{"compound": "an O vacancy with added N near the interface of amorphous Al2O3 on amorphous InGaZnO4", "system": "0.7 Å into the amorphous InGaZnO4 from interface 2", "method": "HISS", "remark": "one site in one model; a metastable level in HSE06; includes a wider rearrangement of the stack; an unsure charge correction; the same calculation in HSE06 missed its lab check", "transition level above valence band of amorphous InGaZnO4 (+3/+2) [eV]": 2.08, "transition level above valence band of amorphous InGaZnO4 (+2/+1) [eV]": 1.42}
{"compound": "O vacancy with added 2 H near the interface of amorphous SiO2 on amorphous InGaZnO4 (model 2)", "system": "within non-crystalline SiO2, 1.7 Å from interface no. 1", "method": "TASK", "remark": "one site in one model; one charge is only metastable; the passivant doesn't stay bonded at the defect; includes a wider rearrangement of the stack; an unsure charge correction; its depth differs with its charge; the same calculation in HSE06 missed its lab check", "transition level above valence band of amorphous InGaZnO4 (+4/+3) [eV]": 4.25}
{"compound": "oxygen vacancy with incorporated hydrogen near the interface between amorphous HfO2 and the amorphous InGaZnO4 beneath it", "system": "within non-crystalline InGaZnO4, 1.0 Å from interface no. 1", "method": "TASK", "remark": "one site in one model; the glass itself may hold the carrier; the passivant doesn't stay bonded at the defect; includes a wider rearrangement of the stack; its depth differs with its charge; the same calculation in HSE06 missed its lab check", "transition level above valence band of amorphous InGaZnO4 (+3/+1) [eV]": 2.43}